Compound & Space group & Case & Theory & Ionization energy [eV] \\
\hline
SrTiSi2O7 & Cmcm & (010) surface, ending in Sr over 4 O, from the bulk band edges & HSE06 & 6.8 \\